{"formula": "AlP (F-43m) with Ge on 6.25% of the P sites (1.5×10²¹ cm⁻³)", "case": "periodic array of neutral dopants, at the undoped r2SCAN lattice, no spin-orbit coupling", "xc": "HSE06 on r2SCAN geometries", "remark": "not checked against measurements; its carriers are neither clearly free nor bound; the valence band edge is ill-defined", "computed mean energy of the impurity band in the gap (above the valence band edge) [eV]": 0.15, "computed bottom of the impurity band in the gap (above the valence band edge) [eV]": -0.13, "computed top of the impurity band in the gap (above the valence band edge) [eV]": 0.48, "filling of the impurity band in the gap [%]": 83, "share on Ge of the impurity band in the gap [%]": 31, "share on Ge's neighbors of the impurity band in the gap [%]": 16}
{"formula": "an O vacancy with added H near the interface of Al2O3 on GaN(0001)", "case": "2.7 Å into the amorphous Al2O3 from interface 1, the Ga face, (0001), of GaN against Al2O3", "xc": "HISS", "remark": "one site in one model; the carrier is trapped on other atoms nearby; not checked against measurements", "binding energy (positive if bound) relative to a free H atom (charge +1 before and after) [eV]": 3.29}
{"formula": "AlN", "case": "iridium-for-aluminum substitution, charge -1, spin 3/2, about C3v symmetry, nucleus: Ir with 4 N at 2.10 to 2.14 Å, part of the defect and with the most spin", "xc": "DFT-HSE06", "remark": "transition-metal guests' couplings missed their lab check; much of the isotropic part may be the PAW potential's error; the PAW potential made test molecules' isotropic parts too large; the orbital term is left out, and may be large; the isotropic part lacks core polarization; in a test radical the isotropic part was over 25% off the all-electron value", "isotropic ¹⁹³Ir hyperfine coupling a [MHz]": -59.1}
{"formula": "amorphous Ga-Zn-O with Ga:Zn = 1:5", "case": "O atom (bonded to 1 Ga and 3 Zn; 3.64 Å from the defect) at interstitial H (charge +1; as a hydroxyl; nearest metals Zn at 2.4 Å, Ga at 2.5 Å, Zn at 2.6 Å, Ga at 2.6 Å and Zn at 2.8 Å)", "xc": "DFT-r2SCAN", "remark": "such values missed their lab check; a learned potential made the glass", "quadrupole coupling C_Q of ¹⁷O [MHz]": 3.75, "field-gradient asymmetry η": 0.32}
{"formula": "Si–N bond cleavage by H3PO4 together with H3O⁺ in the silicon nitride cluster model Si(NHSiH3)2(OH)-NHSiH3 in aqueous solution", "case": "associative reaction path, 1 M etchant as a preformed complex, 3 added explicit waters", "xc": "PBE0-D3(BJ)/SMD//B3LYP-D4", "remark": "this method missed its lab check", "Gibbs energy of the third transition state relative to the separated reactants (Si-N breaks, 25 °C) [kJ/mol]": 10.9, "Gibbs energy of the product complex relative to the separated reactants (25 °C) [kJ/mol]": -32.7}
{"formula": "Si0.5Ge0.5(100)-(2×1):Cl surface (one Cl on each dimer atom) with 13.1 O per nm² then adsorbed", "case": "removal of one surface atom as SiCl(g), A = 1.23 nm² per surface cell", "xc": "RPBE//r2SCAN+rVV10", "remark": "not checked against measurements; a rebuilt layer, which a real surface needn't reach; an upper bound; one random arrangement of the alloy", "removal energy (at the easiest site found, with any ligands taken from the surface) [eV]": 5.44}
{"formula": "diffusion of the interstitial O along the Σ5 (210)[001] symmetric tilt grain boundary in fluorite NiSi2", "xc": "DFT-PBEsol", "remark": "not checked against measurements; some host atoms leave their sites in the lowest form", "migration barrier (along [001]) [eV]": 1.49, "migration barrier (along [1-20]) [eV]": 1.49, "migration barrier in the easiest direction minus the bulk's [eV]": 0.75, "migration barrier in the easiest direction minus the bulk's, plus the segregation energy [eV]": -0.98}
{"formula": "gas-phase ion-pair formation e⁻ + YH(OiPr)2 → Y(OiPr)2⁺ + H⁻ + e⁻", "xc": "PBE0-D3(BJ)//ωB97X-D3(BJ)", "remark": "not checked against measurements", "thermochemical threshold energy at 0 K [eV]": 7.48}
{"formula": "o-HfO2", "sg": "#29", "case": "nitrogen-for-oxygen substitution adjacent to a strontium-for-hafnium substitution, charge +1, at a 3-fold site of O, C1 symmetry, atom: the defect's N, with 2 O, 2 Hf and 1 Sr as neighbours", "xc": "DFT-r2SCAN", "remark": "the structure may be metastable in r2SCAN", "on-site force constant (stiffest axis, with all other atoms held) [eV/Å²]": 33.8, "on-site force constant (middle axis, with all other atoms held) [eV/Å²]": 17.3, "on-site force constant (softest axis, with all other atoms held) [eV/Å²]": 15.1}
{"formula": "H interstitial in amorphous In-Ge-O (In:Ge = 5:1)", "case": "charge +1, hydroxyl O bonded to In at 2.17, 2.29 and 2.30 Å, next O at 1.53 Å from H", "xc": "DFT-r2SCAN", "remark": "a learned potential made the glass; this method's wavenumbers just missed their lab check", "harmonic O-H stretch wavenumber [cm-1]": 2810, "O-H bond length [Å]": 1.011, "Bader charge of H [e]": 0.62}
{"formula": "Hf0.25Zr0.75O2:Ga (6.25 cat%) in the monoclinic P21/c phase with compensating V_O on 1.56% of sites", "case": "stress-free, Zr23Hf7Ga2O63 SQS supercell, one configuration", "xc": "DFT (LDA)", "remark": "not checked against measurements", "shortest edge of the pseudocubic cell [Å]": 5.077, "middle edge of the pseudocubic cell [Å]": 5.139, "longest edge of the pseudocubic cell [Å]": 5.242}
{"formula": "one Cs atom on unsupported monolayer 1H-MoS2 with a 21.8° tilt boundary of pentagon-heptagon pairs, S-S bonded", "case": "adsorption geometry, 120-atom sheet under periodic boundary conditions", "xc": "HSE06+rVV10 on r2SCAN+rVV10 geometries", "remark": "the cell has a second, opposite boundary; the spin state depends on the k-mesh", "highest filled level relative to the vacuum (on the atom's side) [eV]": -5.03, "lowest empty level relative to the vacuum (on the atom's side) [eV]": -4.66}
{"formula": "bare Ti(0001)", "case": "ordered monolayer of the thiol C10H5F17S (R-SH → RS* + ½ H2, R = 1H,1H,2H,2H-perfluorodecyl), 2.25 molecules per nm², 1 per cell", "xc": "BEEF-vdW on rev-vdW-DF2 geometries", "remark": "not checked against measurements; r2SCAN+rVV10's magnetism here may be an artefact", "work function of the uncoated surface [eV]": 4.53}
{"formula": "amorphous Al2O3 on amorphous InGaZnO4", "case": "Al atom (bonded to 1 F at 1.76 Å and 4 O at 1.78 to 2.03 Å; bonded to the added F; 0.7 Å into the amorphous Al2O3 from the interface) at an O vacancy with added H and F (charge +2; 0.6 Å into the amorphous InGaZnO4 from the interface) in a stack", "xc": "r2SCAN ΔSCF on HSE06 geometries", "remark": "atoms' shifts narrowly missed their lab check; one small model of the interface; includes a wider rearrangement of the stack; an unsure alignment; the frozen core made Al's shifts 12% off in test molecules", "core-level Al 2p binding-energy shift (relative to the mean line inside the amorphous Al2O3 without the defect) [eV]": 0.87}
{"formula": "a-In–Ga–Zn–O with cation ratio In:Ga:Zn = 3:1:1", "case": "In atom (with a share of the trapped electrons; neighbours O at 2.03, 2.10, 2.26 and 2.52 Å; nearest metal In at 2.85 Å; 1.89 Å from the defect) at an O vacancy (charge 0; the missing O was bonded to 4 In; nearest metals In at 1.8 Å, In at 1.9 Å, In at 2.3 Å, In at 2.8 Å and Zn at 3.8 Å)", "xc": "DFT-r2SCAN", "remark": "a learned potential made the glass; the structure isn't a minimum in HSE06; includes a lasting rearrangement of the glass", "gain of s electrons in the atom's sphere (relative to the same atom without the defect)": 0.09}
{"formula": "SrTiO3 (perovskite, 8 f.u. cell, 4 Ba in place of Sr, 4 Zr in place of Ti)", "case": "one stress-free quasi-random supercell, space group: P1, pseudocubic axes: a ≤ b ≤ c, single domain, temperature: 0 K, strain: fixed", "xc": "r2SCAN+rVV10 with PBEsol's Born charges and ε∞", "remark": "this method missed its lab check; the cell is polar, so this may be a frozen ferroelectric's response; omits the quantum motion that keeps real SrTiO3 non-polar", "lowest principal static permittivity": 55.6, "middle principal static permittivity": 58.2, "highest principal static permittivity": 68.7}
{"formula": "the reactant complex of the gas-phase ligand exchange HfH3(CH3O) + BH3 → HfH4 + BH2OCH3", "case": "singlet", "xc": "PW6B95-D3(BJ)//ωB97X-D3(BJ)", "remark": "not checked against measurements", "enthalpy at 298 K relative to the separated reactants [kJ/mol]": -244.1}
{"formula": "aqueous-phase Si-H cleavage reaction between HF and the SiH(GeH3)(OH)-H cluster representing SiGe", "case": "3 additional explicit water molecules, 1 M etchant, associative mechanism", "xc": "r2SCAN-D4/SMD//B3LYP-D4", "remark": "this method missed its lab check", "Gibbs energy barrier at 25 °C (largest rise from the reactants or any minimum reached first) [kJ/mol]": 49.5, "log10 of the Eyring rate per bond in s⁻¹ (25 °C, 1 mol/L of etchant)": 4.1}
{"formula": "cubic ZrN", "sg": "#225", "case": "boron hopping between interstitial positions, equilibrium configuration B replacing N (host N ejected), highest transition state for diffusion in 3D, 1-fold N coordination", "xc": "DFT-r2SCAN", "vibrational energy ħω of B in the fixed host (lower of two modes across the path) [meV]": 96, "vibrational energy ħω of B in the fixed host (higher of two modes across the path) [meV]": 101}
{"formula": "the gas-phase protolysis Rh(MeCp)(chd) + HCOOH → Rh(HCOO)(chd) + MeCpH", "case": "MeCpH: 1-methylcyclopentadiene, chd: 1,3-cyclohexadiene", "xc": "ωB97X-D3(BJ)", "Rh-C distance (reacting bond in the first reactant) [Å]": 2.20, "Rh-C Mayer bond order (reacting bond in the first reactant)": 1.85, "Hirshfeld charge on the Rh in the first reactant [e]": 0.33, "H-O distance (reacting bond in the second reactant) [Å]": 0.97, "H-O Mayer bond order (reacting bond in the second reactant)": 0.95}
{"formula": "HI* → H* + I* step on Si-terminated CoSi2(111) carrying a preadsorbed iodine density of 7.2 per nm²", "case": "lateral cell area: 1.12 nm²", "xc": "harmonic transition-state theory on r2SCAN+rVV10//rev-vdW-DF2", "remark": "the same calculation in rev-vdW-DF2 missed its lab check on clean surfaces' barriers", "log10 of the forward rate constant in s⁻¹ (200 °C)": 12.7, "log10 of the forward rate constant in s⁻¹ (300 °C)": 12.7, "log10 of the forward rate constant in s⁻¹ (400 °C)": 12.8, "log10 of the backward rate constant in s⁻¹ (300 °C, per site at unit coverages)": 9.8, "log10 of the reaction probability per collision from the gas (300 °C, if the layer doesn't block it)": 0.0}
{"formula": "a shorted capacitor of polar (Pca21) ZrO2 (001) between Mo(110) electrodes", "case": "8 cation planes thick, bcc Mo strained to fit the film, abrupt single-domain model, polarization counted from cubic fluorite, with 1 O added for each outermost cation at its top interface, polarized toward the top interface", "xc": "PBEsol on r2SCAN+rVV10 geometries", "remark": "not checked against measurements", "shift of the top interface's electron barrier from the stoichiometric interface's [eV]": 0.03}
{"formula": "a free-standing (11-20) film of 7 cation layers cut from hexagonal (P-3m1) La2O3", "case": "indexed on a 3.9 × 3.9 × 6.1 Å cell, bare", "xc": "r2SCAN+rVV10", "remark": "the same calculation in HSE06 missed its lab check; the k-mesh can miss a band edge", "ionisation energy (from the bulk band edge, mean of both faces) [eV]": 4.38}
{"formula": "hydrogen-covered InN(000-1)", "case": "reaction GaCl3(g) + H* → GaCl2* + HCl(g) (exchange with a surface group; the molecule's Cl atom bonds to the surface group's H atom, and the rest of the molecule stays on the surface) at a surface N atom, θ(H) = 3/4, in-plane cell area 1.30 nm²", "xc": "r2SCAN+rVV10", "zero-point correction to the adsorption energy before reaction [eV]": 0.03, "zero-point correction to the reaction energy (from the separated reactants to the separated products) [eV]": -0.13}
{"formula": "H-saturated Si(100)-2×1 (two H per dimer, one on each Si)", "case": "reaction Si-H* + Si3H8 → Si-SiH2(SiH3)* + SiH4 (ligand exchange on a hydrogen-ended surface), lateral cell size 1.18 nm²", "xc": "transition-state theory on rev-vdW-DF2//r2SCAN+rVV10", "remark": "not checked against measurements", "log10 of the rate of crossing the barrier in s⁻¹ (from the gas at 1 Torr, per free site, 100 °C)": -22.1, "log10 of the rate of crossing the barrier in s⁻¹ (from the gas at 1 Torr, per free site, 200 °C)": -17.4, "log10 of the rate of crossing the barrier in s⁻¹ (from the gas at 1 Torr, per free site, 300 °C)": -14.3, "log10 of the rate of crossing the barrier in s⁻¹ (from the gas at 1 Torr, per free site, 400 °C)": -12.1, "log10 of the rate constant of crossing the barrier in s⁻¹ (from the adsorbed state, 100 °C)": -16.3, "log10 of the rate constant of crossing the barrier in s⁻¹ (from the adsorbed state, 200 °C)": -10.4}
{"formula": "NiCl2(10-14) slab", "case": "ligand transfer Cl* + Sn(acac)2 → acac* + SnCl(acac), which hands acac to a top Ni atom (originally bonded to 5 Cl), A = 1.44 nm² per surface cell", "xc": "RPBE//r2SCAN+rVV10", "remark": "r2SCAN+rVV10 missed its lab check on barriers; a higher saddle may lie on the way; a lower path may exist; crowded by its periodic images; no saddle was found; the barrier may be largely the molecule's release from another site", "overall barrier (largest rise from any state to a later one, desorption included) [eV]": 0.40}
{"formula": "NiAl", "sg": "Pm-3m", "case": "randomly placed Ru atoms on Ni sites, 6.1 per 100 lattice sites, or 12% of the Ni sites", "xc": "r2SCAN on PBEsol geometries", "density of states at the Fermi level [states/(eV atom)]": 0.43}
{"formula": "Y-doped wurtzite AlN (16.7% of cations replaced), dopants in full columns along [0001]", "case": "no applied stress, Al40Y8N48 supercell, polarization reversed uniformly by way of the layered hexagonal phase", "xc": "HSE06 on r2SCAN+rVV10 geometries", "remark": "not checked against measurements", "switching barrier [meV per formula unit]": 293.8}
{"formula": "H at an interstitial site in amorphous In-Al-Zn oxide (In:Al:Zn = 3:1:2 at. ratio)", "case": "averaged over sites", "xc": "HISS + transition-state theory with r2SCAN prefactors", "remark": "a learned potential made the glass; not checked against measurements; in r2SCAN it would probably ionise first at some sites", "log10 of the lowest-barrier hop's rate per second (charge -1, H moves among the metals, at 100 °C)": 2.2, "log10 of the lowest-barrier hop's rate per second (charge -1, H moves among the metals, at 250 °C)": 5.3, "log10 of the lowest-barrier hop's rate per second (charge -1, H moves among the metals, at 400 °C)": 7.0}
{"formula": "c-BN", "case": "platinum-for-boron substitution, chemical potentials referenced to the elemental phases", "xc": "DFT-HSE06", "remark": "a hybrid suits this metal reservoir poorly; not checked against measurements", "formation energy with Fermi level at valence band top (charge -2) [eV]": 21.38}
{"formula": "amorphous In-Ga-Zn oxide (In:Ga:Zn = 2:3:1)", "case": "In atom (bonded to 5 O at 2.05 to 2.52 Å), defect-free, quenched sample 8", "xc": "DFT-r2SCAN", "remark": "such values missed their lab check, which had only other elements; a learned potential made the glass", "quadrupole coupling C_Q of ¹¹⁵In [MHz]": 205, "field-gradient asymmetry η": 0.60}
{"formula": "arsenic vacancy with 2 added hydrogen atoms near the interface of Al2O3 on As-terminated In0.5Ga0.5As(001)", "case": "1.1 Å deep in In0.5Ga0.5As, interface 1, top As-terminated In0.5Ga0.5As(001)/Al2O3 interface", "xc": "DFT-HSE06", "remark": "one site in one model; the passivant doesn't stay bonded at the defect; its depth differs with its charge; this method missed its lab check", "isotropic Ga-69 hyperfine coupling of the atom with the most spin (charge state +2) [MHz]": 1650.4}